Calculated properties

We ran PET-OMAD-S (machine-learned potential) on Y$_2$PdInPb$_4$ in P4/mmm, No. 123 and found that its Hill-averaged shear modulus G$_H$ is 16.43 GPa, its Hill Young's modulus E$_H$ is 45.29 GPa, its elastic modulus C$_{11}$ is 75.11 GPa, its elastic modulus C$_{12}$ is 64.65 GPa, its elastic modulus C$_{13}$ is 49.32 GPa and its elastic modulus C$_{33}$ is 83.74 GPa.